{"formula": "amorphous GaZnO_x (Ga/Zn = 1/2)", "case": "Ga atom (bonded to 4 O; 3.35 Å from the defect) at interstitial H (charge -1; as H on metal; nearest metals Zn at 1.7 Å, Ga at 1.7 Å, Ga at 2.7 Å, Zn at 2.8 Å and Zn at 3.1 Å)", "xc": "LAK on r²SCAN geometries", "remark": "such values missed their lab check; a learned potential made the glass; usually not the lowest form at this charge", "quadrupole coupling C_Q of ⁷¹Ga [MHz]": -16.0}
{"formula": "amorphous GaZnO_x (Ga/Zn = 2/1)", "case": "Ga atom (with a share of the trapped electrons; neighbours O at 1.85, 1.90 and 1.93 Å; nearest metal Ga at 2.53 Å; 3.07 Å from the defect) at an O vacancy holding one H (charge -1; as H on metal; the missing O was bonded to 2 Ga and 1 Zn; nearest metals Ga at 1.8 Å, Ga at 1.9 Å, Ga at 3.1 Å, Ga at 3.1 Å and Zn at 3.3 Å)", "xc": "HSE06 on r²SCAN geometries", "remark": "such values missed their lab check; a learned potential made the glass; metals trap two of the electrons", "quadrupole coupling C_Q of ⁷¹Ga [MHz]": 15.4, "field-gradient asymmetry η": 0.62}
{"formula": "amorphous indium gallium zinc oxide with an atomic ratio of In:Ga:Zn = 1:4:1", "case": "Ga atom (bonded to 4 O at 1.83 to 1.88 Å), quenched, defect-free, sample ID 3", "xc": "HSE06 on r²SCAN geometries", "remark": "such values missed their lab check; a learned potential made the glass", "quadrupole coupling C_Q of ⁷¹Ga [MHz]": 27.5}
{"formula": "amorphous InGaO_x (In/Ga = 1/5)", "case": "Ga atom (bonded to 4 O; 2.62 Å from the defect) at interstitial H (charge +1; as a hydroxyl; nearest metals Ga at 2.4 Å, Ga at 2.5 Å, Ga at 2.6 Å, Ga at 2.8 Å and Ga at 3.1 Å)", "xc": "r2SCAN", "remark": "such values missed their lab check; a learned potential made the glass; includes a lasting rearrangement of the glass", "quadrupole coupling C_Q of ⁷¹Ga [MHz]": -8.8, "field-gradient asymmetry η": 0.71}
{"formula": "amorphous GaZnO_x (Ga/Zn = 1/1)", "case": "Ga atom (bonded to 5 O; to 4 O without the defect; 3.92 Å from the defect) at interstitial H (charge -1; as a hydroxyl; nearest metals Ga at 2.5 Å, Zn at 2.6 Å, Zn at 2.7 Å, Ga at 2.7 Å and Ga at 3.6 Å)", "xc": "r2SCAN", "remark": "such values missed their lab check; a learned potential made the glass; metals trap two of the electrons; includes a lasting rearrangement of the glass", "quadrupole coupling C_Q of ⁷¹Ga [MHz]": 12.8, "field-gradient asymmetry η": 0.66}
{"formula": "amorphous Ga2O3", "case": "Ga atom (bonded to 5 O; 2.46 Å from the defect) at interstitial H (charge +1; as a hydroxyl; nearest metals Ga at 2.5 Å, Ga at 2.5 Å, Ga at 2.7 Å, Ga at 2.9 Å and Ga at 3.1 Å)", "xc": "HSE06 on r²SCAN geometries", "remark": "such values missed their lab check; a learned potential made the glass", "quadrupole coupling C_Q of ⁷¹Ga [MHz]": 7.5}
{"formula": "amorphous InGaO_x (In/Ga = 1/2)", "case": "Ga atom (bonded to 5 O; 3.82 Å from the defect) at interstitial H (charge -1; as H on metal; nearest metals In at 1.8 Å, Ga at 1.9 Å, Ga at 2.6 Å, In at 2.7 Å and Ga at 3.2 Å)", "xc": "r2SCAN", "remark": "such values missed their lab check; a learned potential made the glass; usually not the lowest form at this charge", "quadrupole coupling C_Q of ⁷¹Ga [MHz]": 24.4, "field-gradient asymmetry η": 0.71}
{"formula": "amorphous indium gallium zinc oxide with an atomic ratio of In:Ga:Zn = 2:3:1", "case": "Ga atom (bonded to 4 O; 3.65 Å from the defect) at interstitial H (charge -1; as H on metal; nearest metals Zn at 1.6 Å, Ga at 1.7 Å, Ga at 3.2 Å, Ga at 3.5 Å and Zn at 3.6 Å)", "xc": "r2SCAN", "remark": "such values missed their lab check; a learned potential made the glass; usually not the lowest form at this charge", "quadrupole coupling C_Q of ⁷¹Ga [MHz]": 23.3, "field-gradient asymmetry η": 0.78}
{"formula": "amorphous GaZnO_x (Ga/Zn = 5/1)", "case": "Ga atom (bonded to 4 O at 1.82 to 1.96 Å), quenched, defect-free, sample ID 6", "xc": "r2SCAN", "remark": "such values missed their lab check; a learned potential made the glass", "quadrupole coupling C_Q of ⁷¹Ga [MHz]": -32.9, "field-gradient asymmetry η": 0.83}
{"formula": "amorphous indium gallium zinc oxide with an atomic ratio of In:Ga:Zn = 1:2:1", "case": "Ga atom (bonded to 5 O; 3.49 Å from the defect) at interstitial H (charge +1; as a hydroxyl; nearest metals Zn at 2.4 Å, Ga at 2.5 Å, In at 2.7 Å, Zn at 2.8 Å and Zn at 2.9 Å)", "xc": "LAK on r²SCAN geometries", "remark": "such values missed their lab check; a learned potential made the glass; the sign means little, as η is near 1", "quadrupole coupling C_Q of ⁷¹Ga [MHz]": -13.7}
{"formula": "amorphous indium gallium zinc oxide with an atomic ratio of In:Ga:Zn = 3:1:1", "case": "Ga atom (bonded to 4 O at 1.81 to 1.88 Å), quenched, defect-free, sample ID 8", "xc": "HSE06 on r²SCAN geometries", "remark": "such values missed their lab check; a learned potential made the glass", "quadrupole coupling C_Q of ⁷¹Ga [MHz]": -15.1}
{"formula": "InGaZnO4 with an amorphous structure", "case": "Ga atom (bonded to 4 O; 3.89 Å from the defect) at an O vacancy holding one H (charge -1; as H on metal; the missing O was bonded to 3 In and 1 Zn; nearest metals In at 2.1 Å, In at 2.1 Å, In at 2.4 Å, Zn at 2.4 Å and Zn at 3.0 Å)", "xc": "HSE06 on r²SCAN geometries", "remark": "such values missed their lab check; a learned potential made the glass; it may ionize in a larger cell; metals trap two of the electrons, and in HSE06 such forms are almost never as stable as charge +1", "quadrupole coupling C_Q of ⁷¹Ga [MHz]": 11.0}
{"formula": "amorphous indium gallium zinc oxide with an atomic ratio of In:Ga:Zn = 3:2:1", "case": "Ga atom (bonded to 4 O; 2.91 Å from the defect) at an O vacancy holding two H (charge 0; as two H on metals; the missing O was bonded to 2 In and 1 Ga; nearest metals Ga at 2.0 Å, In at 2.0 Å, In at 2.2 Å, Ga at 3.2 Å and Ga at 3.4 Å)", "xc": "LAK on r²SCAN geometries", "remark": "such values missed their lab check; a learned potential made the glass", "quadrupole coupling C_Q of ⁷¹Ga [MHz]": 23.5}
{"formula": "amorphous indium gallium zinc oxide with an atomic ratio of In:Ga:Zn = 2:1:2", "case": "Ga atom (bonded to 5 O; 3.89 Å from the defect) at interstitial H (charge +1; as a hydroxyl; nearest metals Ga at 2.4 Å, Zn at 2.4 Å, Ga at 2.9 Å, Zn at 3.0 Å and In at 3.3 Å)", "xc": "HSE06 on r²SCAN geometries", "remark": "such values missed their lab check; a learned potential made the glass", "quadrupole coupling C_Q of ⁷¹Ga [MHz]": -18.8}
{"formula": "amorphous InGaO_x (In/Ga = 2/1)", "case": "Ga atom (bonded to 4 O; 3.46 Å from the defect) at interstitial H (charge -1; as H on metal; nearest metals In at 1.8 Å, In at 2.3 Å, Ga at 2.5 Å, In at 3.2 Å and Ga at 3.5 Å)", "xc": "r2SCAN", "remark": "such values missed their lab check; a learned potential made the glass; usually not the lowest form at this charge", "quadrupole coupling C_Q of ⁷¹Ga [MHz]": -17.3, "field-gradient asymmetry η": 0.64}
{"formula": "amorphous InGaO_x (In/Ga = 1/1)", "case": "Ga atom (bonded to 5 O at 1.83 to 2.10 Å), quenched, defect-free, sample ID 6", "xc": "r2SCAN", "remark": "such values missed their lab check; a learned potential made the glass; the sign means little, as η is near 1", "quadrupole coupling C_Q of ⁷¹Ga [MHz]": -23.2, "field-gradient asymmetry η": 0.99}
{"formula": "amorphous indium gallium zinc oxide with an atomic ratio of In:Ga:Zn = 1:1:4", "case": "Ga atom (bonded to 5 O; 3.84 Å from the defect) at an O vacancy (charge 0; the missing O was bonded to 4 Zn; nearest metals Zn at 1.6 Å, Zn at 1.7 Å, Zn at 1.8 Å, Zn at 1.8 Å and Ga at 3.5 Å)", "xc": "HSE06 on r²SCAN geometries", "remark": "such values missed their lab check; a learned potential made the glass", "quadrupole coupling C_Q of ⁷¹Ga [MHz]": -24.2}